DFT results

Calculations on Si-terminated C49-TiSi$_2$(021) slab with N in a subsurface interstitial position (axes a < c < b, the most weakly bound atom of an adsorbed layer of 4.9 N atoms/nm² (4 per cell), with the others left on the surface, most stable site 2.37 to 4.73 Å deep) with r2SCAN+rVV10 on rescaled rev-vdW-DF2 geometries (remark: the same calculation in rev-vdW-DF2 missed its lab check on pure metals; the real surface would probably be partly covered by its own adatoms) yield an energy relative to N on the surface of 2.16 eV.